First-principles data

boron nitride (BN) (F4̄3m), complex of a Mg dopant on a B site and a N-site vacancy, charge -1, spin 1/2, about Cs symmetry, nucleus: B with 4 N at 1.56 Å, 2.46 Å from the atom with the most spin by DFT-HSE06 (remark: in a test radical the isotropic part was over 25% off the all-electron value) → isotropic component of the boron-11 hyperfine interaction 13.3 MHz, ¹¹B anisotropic hyperfine constant b (A∥ = a + 2b) 1.30 MHz